First-principles data

crystal; system; theory; final-state Si–Si bond length for the shorter of the two newly formed bonds [angstrom]; newly formed Si–Si bond length in the product (longer of two) [angstrom]
otherwise H-covered Si(110); "reaction SiHCl(g) → SiHCl* (addition to dangling bonds; the Si atom bridges the two sites) at two bonded surface atoms (bare Si and bare Si), 1.25 nm² cell"; r²SCAN+rVV10; 2.32; 2.33